Computed values

According to r2SCAN+D3(BJ), a sheet of SrH2S2 (two layers, turned 180°, H over S) has a CBM depth below vacuum of 1.26 eV.